Calculated properties

The (10-10) surface of CaAg4ZnGa2 in R-3m, no. 166 (6.4 Å thick layer) was studied in HISS, where its calculated bandgap equals 0.0 eV.

Within r²SCAN, the (11-20) surface of ordered Mg0.25Hg0.5Zn0.25Te in R3m, no. 160 (11.3 Å thick layer) is found to have a calculated bandgap of 1.3 eV.

Within optB88-vdW, the (110) surface of YScRuAg in P4mm, no. 99 (11.7 Å thick layer) is found to have a calculated bandgap of 0.0 eV.

ordered AgCuAl0.5In0.5GaSe2Te2 in C2, no. 5 was studied in TASK, where its calculated bandgap equals 1.2 eV.